Simulation summary

Crystal, Space group, Case, Theory, Calculated band gap [eV]
Ti6CuGa2(10-10), "P-62m, No. 189", 6.3 Å film, vdW-DF3-opt2, 0.00
Y3Sc2InN6(100), "C2/m, No. 12", 15.0 Å film, DFT-HSE06, 1.22
CaZn2GaAl(100), "I-4m2, No. 119", 6.1 Å film, DFT-HSE06, 0.00
KOsOCl4, "C2/m, No. 12", -, HSE06+D3(BJ), 0.00
Au6AgIn2, -, "(100)-oriented slab, about 9 Å thick", HSEsol, 0.00
Ta8PdPt, "P-1, No. 2", -, DFT-HSE06, 0.00
Hg2MgCd5Te8, "Pm, No. 6", -, DFT-HSE06, 1.11
Ta5Mn4Rh, "P4/mmm, No. 123", -, HSE12s, 0.00
V2MoMn, Fm-3m, -, DFT-HSE06, 0.00
Mn3ReAl2, "Amm2, No. 38", -, DFT-HSE06, 0.00
Na2CrF4(010), "P2_1/c, No. 14", 14.0 Å film, DFT-HSE06, 3.24
Zr2NiP2, P63/mmc, "(11-20) surface, 5.6 Å film", DFT-PBEsol, 0.00